1. FePt4Zn (No. 123): r2SCAN near-Fermi-level density of states (DOS, window half-width ≈ 0.2 eV) 0.506 states/eV per atom, spin polarization P close to the Fermi level -31.38 %, maximum site-projected spin moment 3.264 Bohr magnetons
2. BaMgInGa2 (No. 22): r2SCAN near-Fermi-level density of states (DOS, window half-width ≈ 0.4 eV) 0.313 states/eV per atom
3. Ti3Ru2Cu (P4/mmm): r2SCAN volume 14 Å3/atom
4. C54 TiGe2 (Fddd), +1.5% uniaxial strain along [010]: r2SCAN distance from germanium to the furthest atom in its first coordination sphere 2.956 Å, average strain perpendicular to the loading direction -0.120 %
5. AgMgInTe3 (No. 8): r2SCAN calculated density 5.128 g/cm^3, average nearest-neighbor distance 2.781 Å, a 15.15 Å, lattice parameter b 4.583 Å, length of lattice vector c 6.492 Å, conventional-cell β 115.2 degrees
6. Cu4Al (No. 166), [0001]–[11-20] shear strain: +5.4%: WC near-Fermi-level density of states (DOS, window half-width ≈ 0.2 eV) 0.317 states/eV per atom, E_strain 5.918 meV per atom, τ 2.954 GPa
7. ordered GaSb0.5P0.5As (No. 156): LDA near-Fermi-level density of states (DOS, window half-width ≈ 0.4 eV) 0.259 states/eV per atom
8. alpha-O (No. 12), +2% [010] uniaxial strain: HSE06+D3 (remark: doubtful: two programs disagree under rVV10) a 6.003 Å, lattice parameter b 3.502 Å, length of lattice vector c 4.321 Å, average nearest-neighbor distance 1.209 Å
9. AgRuNi2C (P4/mmm): WC (remark: doubtful: it includes the strain energy of another functional's geometry) ΔEf 0.2 eV per atom
10. AgHF2 (P63/mmc), +2.4% biaxial strain in the (0001) plane: r2SCAN volume 14 Å3/atom
11. TaMn4Au (No. 216): HSE06 (remark: doubtful) volume 17 Å3/atom
12. BaWP3 (No. 12): PET-OMat-S (machine-learned potential) ΔEf -0.4 eV per atom
13. Zn2Fe3Ge (No. 166): PET-OMat-S (machine-learned potential) (remark: without LO-TO splitting) highest optical phonon frequency at Γ 381 cm⁻¹
14. LuB2C2 (No. 127): WC near-Fermi-level density of states (DOS, window half-width ≈ 0.2 eV) 0.160 states/eV per atom
15. SrMg2Cu2 (I4/mmm): PET-OMat-S (machine-learned potential) (remark: without LO-TO splitting) highest optical phonon frequency at Γ 247 cm⁻¹
16. NbMo2S3Se3 (No. 8): HSE06+D3(BJ) volume 18 Å3/atom
17. MgGa2Te4 (No. 97): PBEsol lowest zone-centre optic mode frequency (negative when imaginary) -93.26 cm⁻¹, R(589 nm) 46.11 %, real refractive index (589 nm) 4.453, extinction coefficient k at 589 nm 1.822, real refractive index (193 nm) 1.211, extinction coefficient k at 193 nm 2.291
18. CsSrCO3F (No. 187), (11-20) plane strained biaxially by -1%: HSE06 (11-20) out-of-plane strain 0.775 %
19. CoPt2In3 (No. 164): PBEsol lowest zone-centre optic mode frequency (negative when imaginary) 38.69 cm⁻¹
20. W3Ru2 (No. 166): MACE-MPA-0 (machine-learned potential) (remark: doubtful: the cell is unstable against strain in DFT) stiffness matrix element C11 317.3 GPa, stiffness matrix element C12 258.4 GPa, stiffness matrix element C13 202.4 GPa, stiffness matrix element C33 418.4 GPa, stiffness matrix element C44 -110.5 GPa
21. Ru5RhCo10 (C222): PBEsol (remark: doubtful) net spin moment 0.5 μB/atom
22. Hf3Zr3PtNi (No. 146): PET-OMat-S (machine-learned potential) polycrystalline shear modulus in the Voigt-Reuss-Hill approximation 25.61 GPa, isotropic Young's modulus in the Voigt–Reuss–Hill (VRH) scheme 71.63 GPa, stiffness matrix element C11 151.2 GPa, stiffness matrix element C12 91.46 GPa, stiffness matrix element C13 109.7 GPa, stiffness matrix element C33 135.2 GPa
23. MnCoB2 (No. 26), at 4 GPa: LDA (remark: doubtful) magnetocrystalline anisotropy energy (positive for an easy axis) 0.002 meV per atom, E_MCA/V (easy axis positive) 0.039 MJ/m³, orbital moment m_orb of the most strongly magnetic element 0.003 Bohr magnetons
24. Zr3Co4Ge4 (No. 71): SevenNet-l3i5 (machine-learned potential) volume 15 Å3/atom